Calculated properties

Calculations on LiBaTiNbO$_{6}$ (F-43m) with r2SCAN meta-GGA (remark: doubtful) yield a harmonic mean of the directional hole effective masses of 1.446 m0.
With DFT (PBE), we obtain for Pb$_{3}$CdSSe$_{3}$ (R3m) (-2% biaxial strain in the (0001) plane) a volume per atom of 27 Å³ per atom.
With optB86b-vdW, we obtain for MgB$_{2}$H$_{8}$ (P4$_{2}$nm) (+1% biaxial strain in the (100) plane) a harmonic mean of the directional hole effective masses of 1.882 m0.
With MACE-MPA-0 (machine-learned potential), we obtain for ordered Sn$_{0.5}$Si$_{0.5}$C (P3m1) (+2.4% biaxial strain in the (0001) plane, other dimensions held) an E$_{strain}$ of 17.69 meV atom⁻¹ and an average in-plane normal stress (+ tensile, − compressive) of 8.312 GPa.
Calculations on PtCuAl$_{2}$ (P2/m) (+1.5% biaxial strain in the (001) plane) with DFT (PBEsol) yield a longest center-to-vertex distance in the Pt coordination polyhedron of 2.874 Å and a perpendicular strain ε$_{⊥}$ along the (001) normal of -1.233 %.
With PBEsol+D3(BJ), we obtain for an isolated sheet of GaTe (gallium telluride) (+2% uniaxial strain in its plane, at right angles to a shortest lattice vector) an E$_{vac}$ − E$_{VBM}$ of 5.2 eV.
Calculations on ScInGaN$_{3}$ (P3m1) with GW (G0W0 from PBE) yield a calculated VBM–CBM gap of 1.3 eV.
With DFT (PBE), we obtain for Tl$_{2}$ZnSiS$_{4}$ (C2/m) a D$_{calc}$ of 5.528 g/cm^3, a nearest-neighbor distance averaged over all atoms of 2.505 Å, a cell length a of 17.36 Å, a lattice constant b of 3.543 Å, a lattice constant c of 6.217 Å and a lattice angle β of the conventional cell of 97.98 °.
Calculations on LaCu$_{2}$Si$_{2}$ (I4/mmm) (+1.5% uniaxial strain along [110]) with DFT (PBEsol) yield a density of states N(E) averaged over approximately E$_{F}$ ± 0.2 eV of 0.285 states/eV per atom and an E$_{strain}$ of 1.757 meV atom⁻¹.
Calculations on BSbO$_{4}$ (I-4) with DFT-LDA yield a Voigt–Reuss–Hill shear modulus of 21.03 GPa, a Hill-averaged Young's modulus of 53.77 GPa, a stiffness matrix element C11 of 83.99 GPa, a stiffness matrix element C12 of 1.41 GPa and a stiffness matrix element C13 of 35.01 GPa.
Calculations on TiGe3O8 (Immm) with DFT-LDA yield a harmonic mean of the directional hole effective masses of 1.525 m0.
With DFT (PBEsol), we obtain for Be2Mn (P63/mmc) (+1.6% biaxial strain in the (0001) plane, other dimensions held) a nearest-neighbor distance averaged over all atoms of 2.170 Å, a d$_{min}$(Mn–first shell) of 2.401 Å and a longest center-to-vertex distance in the Mn coordination polyhedron of 2.557 Å.